| compound | symmetry | theory | remark | result |
|---|---|---|---|---|
| CdHgZn2Se4 | No. 160 | SevenNet-0 (machine-learned potential) | - | volume 26.9 Å³/atom |
| BeCd3S2Se2 | No. 160 | LDA | - | theoretical smallest direct gap 0.656 eV |
| K3HF2 | No. 164 | LAK | doubtful: it includes the strain energy of another functional's geometry | formation energy -2.13 eV/atom |
| ordered In0.125Ga0.875Sb | No. 216 | HSE06 | - | volume 29.7 Å³/atom |